Relaxed structures from a DFT study of a free-standing (001) film of 6 cation layers cut from polar orthorhombic (Pca21) Hf0.5Zr0.5O2; polar axis c, Hf and Zr in alternate planes, with 1 H2O taken up on each face per 26 Å² cell, faces named by its polarization as cut

They can include metastable forms, forms that only their symmetry keeps from distorting, and reference structures, such as a clean host or a free molecule. Many lattices were held, and may come from another functional. Learned potentials proposed many of the starting structures, and made any amorphous part.

A film (4 H, 6 Hf, 26 O and 6 Zr atoms), relaxed in r2SCAN+rVV10:
42
Lattice="5.0381 0 0 -0.0016 5.2489 0 0 0 31" pbc="T T F"
H 1.244 3.15 7.022
O 1.778 3.671 7.624
H 3.592 4.9 7.607
O 4.317 4.29 7.853
O 2.354 1.089 8.091
Hf 0.902 5.164 8.873
Zr 3.196 2.65 8.962
O 4.984 1.688 9.506
O 2.191 4.128 10.034
O 4.703 4.216 10.473
O 2.45 1.585 10.793
Zr 0.727 2.687 11.374
Hf 3.311 5.177 11.691
O 1.894 3.941 12.431
O 4.937 1.119 12.521
O 4.484 3.741 13.022
O 2.538 0.868 13.521
Hf 0.889 4.914 14.009
Zr 3.683 2.304 14.352
O 2.136 3.547 14.876
O 0.22 1.219 15.303
O 4.811 3.928 15.65
O 2.941 1.569 16.256
Zr 1.289 2.773 16.644
Hf 4.132 0.131 17.029
O 2.49 4.224 17.422
O 0.633 1.227 17.992
O 0.15 3.803 18.282
O 3.361 0.833 18.93
Hf 1.68 4.948 19.252
Zr 4.53 2.311 19.685
O 2.874 3.486 20.024
O 1.027 1.173 20.629
O 0.567 3.909 20.893
O 3.739 1.654 21.638
Zr 2.168 2.906 21.961
Hf 4.953 0.11 22.209
O 3.35 4.32 22.664
O 1.091 1.52 23.295
O 0.955 4.085 23.537
H 0.69 2.178 23.885
H 1.654 4.583 23.978

A film (4 H, 6 Hf, 26 O and 6 Zr atoms), relaxed in r2SCAN+rVV10:
42
Lattice="5.0381 0 0 -0.0016 5.2489 0 0 0 30.5" pbc="T T F"
H 0.76 0.73 7.011
O 0.116 0.292 7.57
H 3.31 4.295 7.589
O 2.603 4.943 7.794
O 4.627 2.98 8.189
Zr 3.688 1.32 8.764
Hf 0.976 4.173 9.023
O 2.124 2.493 9.329
O 4.969 0.523 10.138
O 2.482 0.122 10.395
O 0.224 3.367 10.847
Zr 1.429 1.72 11.292
Hf 3.947 4.673 11.745
O 2.793 2.991 12.086
O 0.009 1.018 12.722
O 2.496 0.572 12.994
O 4.754 3.851 13.52
Zr 3.555 2.196 13.935
Hf 1.03 5.154 14.376
O 2.213 3.495 14.755
O 4.998 1.498 15.353
O 2.509 1.06 15.603
O 0.231 4.335 16.159
Zr 1.436 2.683 16.568
Hf 3.964 0.399 17.012
O 2.759 4.003 17.417
O 5.021 1.988 17.981
O 2.469 1.541 18.21
O 4.788 4.824 18.794
Zr 3.57 3.177 19.179
Hf 1.047 0.877 19.674
O 2.324 4.544 20.131
O 0.019 2.529 20.582
O 2.53 2.03 20.754
O 0.245 0.056 21.523
Zr 1.557 3.71 21.879
Hf 3.96 1.536 22.179
O 2.593 0.233 23.03
O 3.117 3.121 23.007
O 0.575 2.292 23.221
H 1.262 1.656 23.489
H 3.046 4.728 23.481
